crystal & symmetry & system & functional & remark & result \\
\hline
wurtzite AlN & P63mc & Y on Al's site next to Zn on Al's site, charge 0, spin 1/2, about Cs symmetry, nucleus: N with 2 Al at 1.86 to 1.87 Å, 1 Zn at 2.07 Å and 1 Y at 2.17 Å, with the most spin & DD-PBE0 on HSE06 geometries & - & ¹⁴N Fermi contact hyperfine constant 22.7 MHz; ¹⁴N anisotropic hyperfine constant b (A∥ = a + 2b) 29.9 MHz; quadrupolar coupling constant C_Q for nitrogen-14 5.03 MHz; Voronoi atomic spin population ρ 0.627 electrons \\
non-crystalline HfO2 carrying 6.7 fluorine atoms per nm² of surface & - & surface Hf atom (bonded to 5 O and F, and to N of the adsorbate; 3.4 Å below the adsorbate-free surface's top heavy atom) beside intact adsorbed trisilylamine, coverage = 0.84/nm2 & PBEsol ΔSCF on r²SCAN+rVV10 geometries & its lab check passed, but had no case like this; one small patch, and a learned potential made the glass; the surface is metastable, as it has a lower form; less sure for a transition metal in a compound & Hf 4f7/2 chemical shift referenced to the substrate's own Hf 4f7/2 line 0.45 eV \\
reaction AlH(CH3)2* → AlH(CH3)* + CH3* on Al-terminated RuAl(100) precovered with 2.5 (EtCp) per nm² & - & supercell area of 1.61 nm² & r²SCAN+rVV10//rev-vdW-DF2 & the same calculation in rev-vdW-DF2 missed its lab check on clean surfaces' barriers; the layer rearranges into a higher form than its reference, and a lower one may exist; the barrier may be too high, as the path starts above the reactants' lowest state; the search may have missed a lower arrangement of the layer; the barrier may be too low, as DFT didn't follow the whole path & intrinsic activation energy of the surface step, from the adsorbed reactant 2.10 eV; reverse activation energy relative to the separately adsorbed products 1.48 eV \\
amorphous multicomponent oxide with In, Ga and Zn cations in a mole ratio of 4:1:1 & - & O atom (bonded to 4 In; to 3 In without the defect; 3.70 Å from the defect) at an O vacancy (charge +2; the missing O was bonded to 2 In and 1 Zn; nearest metals Zn at 1.9 Å, In at 1.9 Å, In at 2.3 Å, In at 3.1 Å and In at 3.2 Å) & HSE06 on r²SCAN geometries & such values missed their lab check; a learned potential made the glass & ¹⁷O quadrupolar coupling constant C_Q 2.36 MHz \\
alpha-germanium & - & Ga–vacancy pair (GaGe–VGe), lowest-energy configuration for each charge state & r2SCAN & the spin is unsure & (0/1-) acceptor level above the valence band 0.04 eV; pressure derivative of the (0/-1) level position above the valence-band maximum -1 meV/GPa; ∂(E_CBM − ε(0/-1))/∂P 47 meV/GPa \\
otherwise H-terminated Si(001)-(2×1) & - & reaction Sb(CH3)3(g) → Sb(CH3)2* + CH3* (dissociative adsorption) at neighbouring atoms of two dimers in one row (bare Si and bare Si), 2.36 nm² supercell & r²SCAN+rVV10 & - & transition-state interatomic distance of the Sb–Si bond made in the reaction 2.94 Å; transition-state interatomic distance of the C–Si bond made in the reaction 2.52 Å; R(Sb-C) in the transition-state geometry, bond broken 2.49 Å; lower bound on the imaginary frequency of the transition state 327 cm^-1 \\
initially bare Rh(111), after adsorbing 16.1 Cl per nm² & - & 0.75 nm² cell & r²SCAN+rVV10 & a rebuilt layer, which a real surface needn't reach; r2SCAN+rVV10's magnetism here may be an artefact & broken backbonds per supercell 17 \\
homogeneous gas-phase protolytic reaction between W(CH3)5Cl and HCl producing W(CH3)4Cl2 and CH4 & - & - & ωB97X-D3(BJ) & - & ΔS of reaction at 1 bar and 298 K -7.7 J/(mol K); zero-point vibrational energy contribution to the heat of reaction 10.2 kJ/mol \\
ZrB2 & P6/mmm & Nb migration by the vacancy mechanism, on Zr's site, paired with a vacancy of Zr, rich limits set by the pure elements or spontaneous vacancies, ignoring other compounds & RPBE on r²SCAN geometries & the same calculation in r2SCAN missed its lab check; may not be converged with the cell's size; diffusion in real samples may be far faster & E_a for diffusion, equilibrium c_v, Zr-rich 11.18 eV; E_a for diffusion, equilibrium c_v, B-rich 8.20 eV \\
pre-reactive complex for gas-phase ligand exchange between IrHF5 and SiH4 to form IrH2F4 and SiH3F & - & quartet PES & ωB97M-V//ωB97X-D3(BJ) & not checked against measurements; strong spin-orbit coupling is left out & enthalpy change from the free reactants at 298 K -2.5 kJ/mol \\
Ta/Mo(110) (single adatom, 1.5% biaxial tensile strain) & - & - & transition-state theory on RPBE with r²SCAN+rVV10's prefactor & not checked against measurements & surface-diffusion hop rate per path, lowest-barrier direction, 25 °C 1500 s⁻¹; surface-diffusion hop rate per path, lowest-barrier direction, 100 °C 96000 s⁻¹; surface-diffusion hop rate per path, lowest-barrier direction, 250 °C 1.1e+07 s⁻¹; surface-diffusion hop rate per path, lowest-barrier direction, 400 °C 1.5e+08 s⁻¹ \\
Cl substituting for Mo at the coincidence interface of tetragonal MoSi2(110) with O-terminated α-quartz SiO2(0001) & - & one solute atom per 1.59 nm², matched at 9:7 surface cells, rotated by 19°, SiO2 strained by 4.4% and 4% & r2SCAN & not checked against measurements; an idealized interface, with no sites tried inside the SiO2; the partner has distorted; a lower, rearranged form isn't counted; the solute relaxes over 1 Å off that site & energy change on moving the solute from a substitutional site in bulk MoSi2 to the most stable segregation site -7.51 eV \\